First-principles data

HSE12s predicts that Mg2ZnGa9 (space group P4/mmm) has a density of states within about 0.4 eV of the Fermi level of 0.322 states/eV per atom.

DFT-HSE06 predicts that a neutral zinc antisite on the cadmium site (Zn_{Cd}) in MgCdZn2O4 (space group I-42m) (32-atom supercell) has a calculated widest gap near the Fermi level of 2.525 eV and a calculated gap between filled and empty levels of 2.525 eV.

DFT-r2SCAN predicts that antimony incorporated on the sulfur sublattice (Sb_{S}) in KNa2PO3S (space group Cm) (sublattice concentration 1/4) has a net spin moment of the cell of 1 μB and a largest spin moment on one atom of 0.294 μB.

DFT-HSE06 predicts that the (010) surface of Sr2ZnGa2 (space group C2/m) (4.7 Å film) (remark: doubtful: it includes the strain energy of another functional's geometry) has a surface energy of 0.65 J/m2.

DFT-r2SCAN predicts that a neutral tin vacancy defect (v_{Sn}) (site 3 of 3) in ordered Sn0.3Ge0.7 (space group Imm2) (supercell of 30 atoms, under tin-rich conditions) has a formation energy of 2.74 eV.

r2SCAN+SOC predicts that MoPtPd(110) (space group Imm2) (11.2 Å thick film) has a work function of 5.14 eV.

DFT-r2SCAN predicts that Hf2FePtSb2(110) (space group I-42d) (6.6 Å thick film) (remark: doubtful) has an ionization energy of 4.16 eV.

HSEsol predicts that manganese incorporated on the niobium sublattice (Mn_{Nb}) (site 2 of 4) in TiTaNb6 (space group Amm2) (sublattice concentration 1/24) has a density of states within about 0.4 eV of the Fermi level of 0.999 states/eV per atom.

DFT-r2SCAN gives HfZr2(10-10) (space group P6/mmm) (12.9 Å thick film) a surface energy of 2.12 J/m2.

DFT-r2SCAN predicts that a neutral Al-on-Sr antisite (16-fold site) in Sr3Pd7Al2 (space group C2/m) (36-atom cell) has a mean outward shift of the defect site's first shell of neighbours of -0.050 Å and a largest shift of a host atom of 0.535 Å.

HISS gives Fe7Al2 (space group P-3m1) a density of states within about 0.4 eV of the Fermi level of 0.251 states/eV per atom, a spin polarisation near the Fermi level of -5.05 % and a largest spin moment on one atom of 2.958 μB.

r2SCAN+rVV10 predicts that NiSn2 (space group Pnma) has a density of states within about 0.4 eV of the Fermi level of 0.461 states/eV per atom.

DFT (LDA) gives a (010)-oriented film of Au3In5Sn (approx. thickness: 14 Å, orientation: {110} (parent cubic basis), substitution: Ag for outermost In) a density of states within about 0.2 eV of the Fermi level of 0.339 states/eV per atom.

SevenNet-l3i5 (machine-learned potential) gives N substituting for C (next to 1 Si and 3 Ti) in Ti2SiMoC4 (space group P3m1) (1 in 16) a substitution energy of -3.04 eV.

PBEsol+U predicts that zinc incorporated on the indium sublattice (Zn_{In}) in wolframite indium tantalate (with 25% zinc) has a net spin moment of the cell of 0.999 μB and a largest spin moment on one atom of 0.089 μB.

DFT-r2SCAN predicts that Nb2CSb (space group R-3m) has a density of states within about 0.2 eV of the Fermi level of 0.660 states/eV per atom and a mean Fermi velocity of 4.312 10⁵ m/s.

r2SCAN+rVV10 gives an isolated sheet of NiNb2S6 (space group C2/m) (layer count 2) a density of states within about 0.2 eV of the Fermi level of 0.160 states/eV per atom.

DFT-PBEsol predicts that molybdenum incorporated on the germanium sublattice (Mo_{Ge}) in inverse Heusler Fe2CoGe (with 12.5% molybdenum) has a density of states within about 0.4 eV of the Fermi level of 0.655 states/eV per atom, a spin polarisation near the Fermi level of -6.39 %, a net spin moment of the cell of 41 μB and a largest spin moment on one atom of 2.739 μB.

SevenNet-l3i5 (machine-learned potential) predicts that the (11-20) surface of RbHoS2 (space group R-3m) (6.0 Å film) (remark: not the ground state) has a surface energy of 0.66 J/m2.

r2SCAN+rVV10+SOC gives tin incorporated on the aluminum sublattice (Sn_{Al}) (9-fold site) in La3NiAl5 (space group P31m) (sublattice concentration 1/15) a density of states within about 0.4 eV of the Fermi level of 0.588 states/eV per atom.

MEAM (force field) gives Mn3Co2(001) (space group C2/c) (5.8 Å thick film) a surface energy of 1.74 J/m2.

DFT-r2SCAN predicts that RbVP2S7 (space group C2) has a lattice constant a of 8.627 Å, a lattice constant b of 9.688 Å and a lattice constant c of 6.608 Å.

DFT-r2SCAN predicts that TaSn2(010) (space group Fddd) (7.3 Å thick film) has a work function of 4.17 eV.

SCAN predicts that a neutral bismuth antisite on the tantalum site (Bi_{Ta}) in bismuth tantalate (BiTaO4) (space group Pnc2) (24-atom simulation cell, with respect to the elemental phases) (remark: doubtful: it includes the strain energy of another functional's geometry) has a formation energy of 8.12 eV.